Pt impurity in WSi2 [I4/mmm] (Δμ_i ≤ 0 and vacancy E_f ≥ 0 as the only bounds on the rich limits, no limits from other compounds) was studied in RPBE on r²SCAN geometries (remark: the same calculation in r2SCAN missed its lab check; may not be converged with the cell's size; this route is in doubt), where its equilibrium activation energy Q for diffusion via W vacancies in the W-rich limit, measured from its lowest-energy site equals 9.25 eV, its equilibrium E_a for Si-vacancy-assisted diffusion from the ground-state site, W-rich equals 1.97 eV, its equilibrium E_a for W-vacancy-assisted diffusion from the ground-state site, Si-rich equals 7.75 eV and its equilibrium activation energy Q for diffusion via Si vacancies in the Si-rich limit, measured from its lowest-energy site equals 3.20 eV.